PrSiB3 (space group I4_1/amd) | GGA-PBE (remark: 4f moments left out) | net magnetic moment μ: 0.00 μB/atom
Cd2SnBi2 (space group P-3m1) | r²SCAN | atomic volume: 36.4 Å³/atom